Calculated properties

| Crystal | Symmetry | Theory | Result |
|---|---|---|---|
| Ge₂IrTe₂Se₂ | C2/m, no. 12 | r2SCAN+rVV10 | states at the Fermi level per eV per atom of its element (Ge 4s) 0.044; states at the Fermi level per eV per atom of its element (Ge 4p) 0.089; states at the Fermi level per eV per atom of its element (Ir 5d) 0.32; states at the Fermi level per eV per atom of its element (Te 5s) 0.012; states at the Fermi level per eV per atom of its element (Te 5p) 0.39; states at the Fermi level per eV per atom of its element (Se 4p) 0.45 |
| SnZr₂Hf₃ | Cmmm, no. 65 | r2SCAN | states at the Fermi level per eV per atom of its element (Hf 5d) 0.67; states at the Fermi level per eV per atom of its element (Zr 4d) 0.64; states at the Fermi level per eV per atom of its element (Sn 5s) 0.012; states at the Fermi level per eV per atom of its element (Sn 5p) 0.21 |
| SnZnAg₂ | P4/mmm, no. 123 | r2SCAN | states at the Fermi level per eV per atom of its element (Ag 4d) 0.054; states at the Fermi level per eV per atom of its element (Zn 3d) 0.007; states at the Fermi level per eV per atom of its element (Sn 5s) 0.063; states at the Fermi level per eV per atom of its element (Sn 5p) 0.51 |
| LiNi3Ge | Cmcm | r2SCAN | states at the Fermi level per eV per atom of its element (Ni 3d) 0.58; states at the Fermi level per eV per atom of its element (Ge 4s) 0.039; states at the Fermi level per eV per atom of its element (Ge 4p) 0.28 |
| ScAuCaSe₃ | P2₁/m, no. 11 | r2SCAN | states at the Fermi level per eV per atom of its element (Ca 3d) 0.017; states at the Fermi level per eV per atom of its element (Au 5d) 0.027; states at the Fermi level per eV per atom of its element (Sc 3d) 0.020; states at the Fermi level per eV per atom of its element (Se 4p) 0.031 |
| In₂AuNa | Cmcm, no. 63 | r2SCAN | states at the Fermi level per eV per atom of its element (Au 5d) 0.064; states at the Fermi level per eV per atom of its element (In 5s) 0.068; states at the Fermi level per eV per atom of its element (In 5p) 0.45 |
| AgMgSc₃ | Cmcm, no. 63 | r2SCAN | states at the Fermi level per eV per atom of its element (Sc 3d) 0.82; states at the Fermi level per eV per atom of its element (Ag 4d) 0.072 |
| Fe₈Sr₁₂O₂₇ | P1̄, no. 2 | r2SCAN+U | states at the Fermi level per eV per atom of its element (Sr 4d) 0.004; states at the Fermi level per eV per atom of its element (Fe 3d) 0.10; states at the Fermi level per eV per atom of its element (O 2p) 0.099 |
| Y2Rh5ZnB2 | P4/mbm | r2SCAN | states at the Fermi level per eV per atom of its element (Y 4d) 0.33; states at the Fermi level per eV per atom of its element (Rh 4d) 0.42; states at the Fermi level per eV per atom of its element (Zn 3d) 0.013; states at the Fermi level per eV per atom of its element (B 2p) 0.25 |
| MoVN₂ | P6₃/mmc, no. 194 | r2SCAN | states at the Fermi level per eV per atom of its element (V 3d) 0.78; states at the Fermi level per eV per atom of its element (Mo 4d) 0.40; states at the Fermi level per eV per atom of its element (N 2p) 0.10 |
| LaIr6Ge6 | P6/mmm | r2SCAN | states at the Fermi level per eV per atom of its element (La 5d) 0.36; states at the Fermi level per eV per atom of its element (La 4f) 0.034; states at the Fermi level per eV per atom of its element (Ir 5d) 0.24; states at the Fermi level per eV per atom of its element (Ge 4s) 0.035; states at the Fermi level per eV per atom of its element (Ge 4p) 0.14 |
| SnTa₄B₃ | P6₃/mmc, no. 194 | r2SCAN | states at the Fermi level per eV per atom of its element (Ta 5d) 0.34; states at the Fermi level per eV per atom of its element (Sn 5s) 0.007; states at the Fermi level per eV per atom of its element (Sn 5p) 0.10; states at the Fermi level per eV per atom of its element (B 2p) 0.063 |
| Sc2V2C3 | C2/m | r2SCAN | states at the Fermi level per eV per atom of its element (Sc 3d) 0.53; states at the Fermi level per eV per atom of its element (V 3d) 1.02; states at the Fermi level per eV per atom of its element (C 2p) 0.10 |
| CaCu6Zn6 | Immm | r2SCAN | states at the Fermi level per eV per atom of its element (Ca 3d) 0.51; states at the Fermi level per eV per atom of its element (Cu 3d) 0.076; states at the Fermi level per eV per atom of its element (Zn 3d) 0.006 |
| LaIr2Al3 | Cmcm | r2SCAN | states at the Fermi level per eV per atom of its element (La 5d) 0.61; states at the Fermi level per eV per atom of its element (La 4f) 0.081; states at the Fermi level per eV per atom of its element (Ir 5d) 0.36; states at the Fermi level per eV per atom of its element (Al 3p) 0.25 |
| CuNiMgSc | F4̄3m, no. 216 | r2SCAN | states at the Fermi level per eV per atom of its element (Sc 3d) 0.97; states at the Fermi level per eV per atom of its element (Ni 3d) 0.49; states at the Fermi level per eV per atom of its element (Cu 3d) 0.094 |
| Sn₅Co₃Y₂ | Cmc2₁, no. 36 | r2SCAN | states at the Fermi level per eV per atom of its element (Y 4d) 0.44; states at the Fermi level per eV per atom of its element (Co 3d) 0.96; states at the Fermi level per eV per atom of its element (Sn 5s) 0.036; states at the Fermi level per eV per atom of its element (Sn 5p) 0.24 |
| InMgSr | C2/m, no. 12 | r2SCAN | states at the Fermi level per eV per atom of its element (Sr 4d) 0.62; states at the Fermi level per eV per atom of its element (In 5s) 0.033; states at the Fermi level per eV per atom of its element (In 5p) 0.74 |
| MgScCa | P4/nmm, no. 129 | r2SCAN | states at the Fermi level per eV per atom of its element (Ca 3d) 0.48; states at the Fermi level per eV per atom of its element (Sc 3d) 0.78 |
| USb | R3̄m, no. 166 | r2SCAN+rVV10 | states at the Fermi level per eV per atom of its element (U 6d) 0.25; states at the Fermi level per eV per atom of its element (U 5f) 0.29; states at the Fermi level per eV per atom of its element (Sb 5s) 0.001; states at the Fermi level per eV per atom of its element (Sb 5p) 0.039 |
| Ni₉MnSb₂ | P4/mmm, no. 123 | r2SCAN | states at the Fermi level per eV per atom of its element (Mn 3d) 0.10; states at the Fermi level per eV per atom of its element (Ni 3d) 0.54; states at the Fermi level per eV per atom of its element (Sb 5s) 0.015; states at the Fermi level per eV per atom of its element (Sb 5p) 0.25 |
| Zn₂Ca₂Ba | Cmmm, no. 65 | r2SCAN | states at the Fermi level per eV per atom of its element (Ba 5d) 1.19; states at the Fermi level per eV per atom of its element (Ca 3d) 0.70; states at the Fermi level per eV per atom of its element (Zn 3d) 0.006 |
| In₄Cu₃Ca₈N₅ | Immm, no. 71 | r2SCAN | states at the Fermi level per eV per atom of its element (Ca 3d) 0.077; states at the Fermi level per eV per atom of its element (Cu 3d) 0.022; states at the Fermi level per eV per atom of its element (In 5s) 0.020; states at the Fermi level per eV per atom of its element (In 5p) 0.32; states at the Fermi level per eV per atom of its element (N 2p) 0.031 |
| Ga₂ZnAuSr | I4̄m2, no. 119 | r2SCAN | states at the Fermi level per eV per atom of its element (Sr 4d) 0.51; states at the Fermi level per eV per atom of its element (Au 5d) 0.12; states at the Fermi level per eV per atom of its element (Zn 3d) 0.014; states at the Fermi level per eV per atom of its element (Ga 4s) 0.052; states at the Fermi level per eV per atom of its element (Ga 4p) 0.54 |
| Bi₂Pd₅Ca | I4/mmm, no. 139 | r2SCAN | states at the Fermi level per eV per atom of its element (Ca 3d) 0.22; states at the Fermi level per eV per atom of its element (Pd 4d) 0.30; states at the Fermi level per eV per atom of its element (Bi 6s) 0.043; states at the Fermi level per eV per atom of its element (Bi 6p) 0.50 |
| CuCeLa₂S₅ | Cmc2₁, no. 36 | r2SCAN | states at the Fermi level per eV per atom of its element (La 5d) 0.054; states at the Fermi level per eV per atom of its element (La 4f) 0.006; states at the Fermi level per eV per atom of its element (Ce 5d) 0.050; states at the Fermi level per eV per atom of its element (Ce 4f) 2.47; states at the Fermi level per eV per atom of its element (Cu 3d) 0.026; states at the Fermi level per eV per atom of its element (S 3p) 0.006 |
| Sn₂Pd₉Y | P4/mmm, no. 123 | r2SCAN | states at the Fermi level per eV per atom of its element (Y 4d) 0.16; states at the Fermi level per eV per atom of its element (Pd 4d) 0.096; states at the Fermi level per eV per atom of its element (Sn 5s) 0.020; states at the Fermi level per eV per atom of its element (Sn 5p) 0.16 |
| L21 InPt₂Sc | - | r2SCAN | states at the Fermi level per eV per atom of its element (Sc 3d) 0.49; states at the Fermi level per eV per atom of its element (Pt 5d) 0.29; states at the Fermi level per eV per atom of its element (In 5s) 0.080; states at the Fermi level per eV per atom of its element (In 5p) 0.34 |
| PdSr₂P₂ | C2/m, no. 12 | r2SCAN | states at the Fermi level per eV per atom of its element (Sr 4d) 0.20; states at the Fermi level per eV per atom of its element (Pd 4d) 0.41; states at the Fermi level per eV per atom of its element (P 3p) 0.44 |
| Y₃CSb | P4/mbm, no. 127 | r2SCAN | states at the Fermi level per eV per atom of its element (Y 4d) 1.04; states at the Fermi level per eV per atom of its element (C 2p) 0.13; states at the Fermi level per eV per atom of its element (Sb 5s) 0.014; states at the Fermi level per eV per atom of its element (Sb 5p) 0.060 |
| YCa₂Se₃ | Immm, no. 71 | r2SCAN+rVV10 | states at the Fermi level per eV per atom of its element (Ca 3d) 0.28; states at the Fermi level per eV per atom of its element (Y 4d) 0.97; states at the Fermi level per eV per atom of its element (Se 4p) 0.045 |
| Pt₆Sc₂B | R3̄m, no. 166 | r2SCAN | states at the Fermi level per eV per atom of its element (Sc 3d) 0.23; states at the Fermi level per eV per atom of its element (Pt 5d) 0.24; states at the Fermi level per eV per atom of its element (B 2p) 0.27 |